{"compound": "La3FeAl2O9", "space_group": "P-3m1", "method": "DFT (PBE)", "ΔEf [eV atom⁻¹]": -2.91}
{"compound": "ZrSiC2", "space_group": "P3m1", "method": "rSCAN", "remark": "doubtful: it includes the strain energy of another functional's geometry", "ΔEf [eV atom⁻¹]": -0.16}